Simulation summary

Bi1 O6 Ru1 Sr2 (space group C2/m) | r2SCAN | electron effective mass: 0.73 m0